DFT results

At the BEEF-vdW level, Mn2TaTi4V3 [Amm2] shows a mean density of states in a window of roughly ±0.2 eV centred on E_F of 1.555 states/eV per atom.
At the PBEsol level, Ag3V2 [I4/mmm] shows a mean density of states in a window of roughly ±0.2 eV centred on E_F of 1.123 states/eV per atom, a Voigt–Reuss–Hill shear modulus of 44.73 GPa, a Young's modulus (Voigt–Reuss–Hill average) of 122.4 GPa, a C11 of 271.6 GPa, a C12 of 75.13 GPa and a C13 of 127.0 GPa.
At the HSEsol level, AgAl2MgPt2Zr3 [Amm2] shows a mean density of states in a window of roughly ±0.2 eV centred on E_F of 0.255 states/eV per atom.
At the PBEsol level, CuHf5 [P4/mmm] shows a mean density of states in a window of roughly ±0.2 eV centred on E_F of 1.092 states/eV per atom, a Voigt–Reuss–Hill shear modulus of 51.78 GPa, a Young's modulus (Voigt–Reuss–Hill average) of 135.3 GPa, a C11 of 193.5 GPa, a C12 of 65.17 GPa and a C13 of 93.91 GPa.
At the WC level, Hf2N2Ta [R-3m] shows a mean density of states in a window of roughly ±0.2 eV centred on E_F of 0.368 states/eV per atom.
At the HSE06 level, Ge2MgPtSr [I-4m2] (+2.25% (001) biaxial strain, out-of-plane dimension fixed) shows a mean density of states in a window of roughly ±0.2 eV centred on E_F of 0.292 states/eV per atom, a strain-induced change in total energy of 10.51 meV/atom and an average in-plane stress (tensile positive) of 3.427 GPa.
At the HSE06 level, Ga2GdIr2 [I4/mmm] shows a mean density of states in a window of roughly ±0.2 eV centred on E_F of 0.387 states/eV per atom, a DOS spin polarization near E_F of -12.04 % and a maximum atom-resolved spin moment of 7.147 Bohr magnetons.
According to PBEsol, gamma-TiCu [P4/nmm] (-1.5% biaxial strain in the (110) plane) has a mean density of states in a window of roughly ±0.2 eV centred on E_F of 0.586 states/eV per atom, an average Fermi velocity of 3.960 10⁵ m/s, a strain-induced change in total energy of 5.543 meV/atom and an average in-plane stress (tensile positive) of -4.602 GPa.
According to r²SCAN+rVV10, AuNiSrZn [R3m] (in the unit cell of SrNiCuZn) has a mean density of states in a window of roughly ±0.2 eV centred on E_F of 0.379 states/eV per atom and an average Fermi velocity of 5.828 10⁵ m/s.
According to WC, IrRe3 [Pm-3m] has a mean density of states in a window of roughly ±0.2 eV centred on E_F of 0.755 states/eV per atom and an average Fermi velocity of 5.491 10⁵ m/s.
According to rev-vdW-DF2, HfTi3Mo2Pt2 [I4mm] (+2.4% biaxial strain in the (110) plane) has a mean density of states in a window of roughly ±0.2 eV centred on E_F of 0.644 states/eV per atom, a strain-induced change in total energy of 14.21 meV/atom and an average in-plane stress (tensile positive) of 5.985 GPa.
According to vdW-DF3-opt2, Heusler Fe2SnTi (shear strain of +1.8% between the [001] and [110] directions) has a mean density of states in a window of roughly ±0.2 eV centred on E_F of 0.276 states/eV per atom, an average Fermi velocity of 1.534 10⁵ m/s, a strain-induced change in total energy of 1.521 meV/atom and a shearing stress of 2.009 GPa.